First-principles data

PBE+D3(BJ) gives a neutral native nitrogen interstitial in β-Si3N4 (nitrogen-rich, 28 atoms/cell) (remark: doubtful: it includes the strain energy of another functional's geometry) an energy of formation of 4.79 eV.

PBEsol predicts that the (11-20) surface of PdSe (P63/mmc) (7.6 Å film) has a calculated band gap of 0.00 eV. Experimentally, bulk PdSe (P42/m) has a band gap of 0.2 eV (thermal gap).

r²SCAN gives the (010) surface of Ga2AlN3 (Imm2) (19.1 Å film) (remark: doubtful: it includes the strain energy of another functional's geometry) a surface energy σ of 2.12 J/m2.

HSE06@PBE predicts that MgCdSSe(11-20) surface (#156) (6.3 Å thick layer) has an IP of 6.79 eV.

rigid-ion Morse (force field) predicts that SrCa3O4 (#166) has a lowest optical-branch frequency at the BZ center (negative for an imaginary mode) of 113.2 1/cm.

PBE gives a neutral N interstitial in HfZr2N3 (P2/m) (24-atom cell, from the pure elements) an energy of formation of 2.96 eV.

PET-MAD-S 1.6 (machine-learned potential) predicts that wurtzite AlN(10-10) surface (#186) (8.1 Å thick layer) has a surface energy σ of 2.35 J/m2.

LDA gives aluminum replacing silicon (site 3 of 3) in Sn2Si3CGe4 (#44) (1 in every 9 substituted) a D(E) averaged from about 0.4 eV below to about 0.4 eV above EF of 0.168 states/eV per atom.

PET-OMat-S+D3(BJ) (machine-learned potential) gives neutral chromium on the tungsten site in WCrS2Se2 (#156) (24 atoms per supercell, pure elements as reference) an energy of formation of 0.33 eV.

r²SCAN gives neutral zirconium on the carbon site in Zr2CS MAX phase (32-atom host supercell) a D(E) averaged from about 0.4 eV below to about 0.4 eV above EF of 0.300 states/eV per atom.

PBE+D3(BJ) gives the neutral selenium vacancy (next to 3 W) in TaWS2Se2 (#156) (24 atoms per supercell, pure elements as reference) an energy of formation of 3.39 eV.

HSE06@PBE gives yellow TlI a calculated lowest direct bandgap of 2.527 eV. Experimentally, it has a band gap of 2.8 eV.

PET-OMAD-S (machine-learned potential) gives TaNbMo2As8 (#1) an aggregate shear-wave velocity VS of 3.041 km/s and an elastic Debye temperature θD of 390.1 K.

HSE06@PBE gives InGaZnO4(11-20) surface (#160) (6.7 Å thick layer) a calculated lowest direct bandgap of 3.150 eV. In experiments on bulk InGaZnO4 (R-3m), the band gap is 3.5 eV (single crystal).

PBE predicts that ZnSiO3 (#12) has a unit-cell edge length a of 12.30 Å, a b of 2.853 Å, a cell parameter along the c axis of 5.816 Å, a ρ of 4.785 g/cm^3, a mean nearest-neighbor separation of 1.775 Å and a conventional unit cell angle β of 105.7 °. Measurements on ZnSiO3 (ilmenite, R-3) find a density of 5.253 g/cm³ (X-ray density, powder X-ray diffraction).

PBE predicts that MoN(10-10) surface (#194) (9.9 Å thick layer) has a D(E) averaged from about 0.2 eV below to about 0.2 eV above EF of 0.502 states/eV per atom.